a collision-limit estimate on ωB97M-V//PBE0-D3(BJ) gives the gas-phase reaction Al(SiH3)Cl2 → AlCl2 + SiH3 (remark: not checked against measurements) a maximum possible log10 k∞ at 200 °C, k∞ in s⁻¹ of -15.2, a maximum possible log10 k∞ at 300 °C, k∞ in s⁻¹ of -9.5 and a maximum possible log10 k∞ at 400 °C, k∞ in s⁻¹ of -5.4.
a collision-limit estimate on ωB97M-V//PBE0-D3(BJ) gives the gas-phase reaction Ru(CO)4 → Ru(CO)3 + CO (remark: not checked against measurements) a maximum possible log10 k∞ at 200 °C, k∞ in s⁻¹ of 0.7.